Simulation summary

Compound & Symmetry & Theory & Remark & Computed Eg [eV] \\
\hline
Zn3Ti2O7 & Cmc21 & r2SCAN & - & 3.0 \\
Rb3CeSm3S8 & R-3m & HSE06 & 4f levels left out & 2.5 \\
trigonal Rb3YTa2O8 & P-3m1, trigonal & HSE06 & - & 5.9 \\
trigonal Ce2O2S & P-3m1, trigonal & HSE06 & - & 2.3 \\
MFM-300(V(IV)) (C16H6O10V2) & - & HSE06 & - & 2.1 \\
rhombohedral K4NdDy3Te8 & R-3m, rhombohedral & HSE06 & 4f levels left out & 1.9 \\
monoclinic KNaAgP & P21/m, monoclinic & HSE06 & - & 1.5 \\
tetragonal Rb3ZnH5 & I4/mcm, tetragonal & HSE06 & - & 4.3 \\
cubic Cs2AgHoCl6 & Fm-3m, cubic & HSE06 & 4f levels left out & 5.3 \\
cubic K4CaMn3F12 & Im-3m, cubic & HSE06 & - & 4.9 \\
rhombohedral Pb4SnF10 & R-3m, rhombohedral & HSE06 & - & 4.5 \\
tetragonal Pt8In2As & P4/mmm, tetragonal & r2SCAN & - & 0.0 \\